When Ti₅TaNb₂ (Cm) is calculated with r²SCAN, the shortest Ti–Nb distance is 2.78 Å, the shortest Ti–Ta distance is 2.79 Å and the smallest titanium–titanium separation d_min is 2.80 Å.
When CsNaGa2Cl8 (R-3) is calculated with r²SCAN+rVV10, the shortest Ga–Cl distance is 2.18 Å, the shortest Na–Cl distance is 2.79 Å and the shortest Cs–Cl distance is 3.64 Å.
We ran r²SCAN on Co₅B₂P (I4/mcm) and found that its smallest boron–boron separation d_min is 1.88 Å, its shortest Co–B distance is 2.10 Å and its shortest Co–P distance is 2.31 Å.
We ran r²SCAN+rVV10 on KPb₂NpBr₈ (P2/m) and found that its shortest Np–Br distance is 2.89 Å, its shortest Pb–Br distance is 2.94 Å and its shortest K–Br distance is 3.18 Å.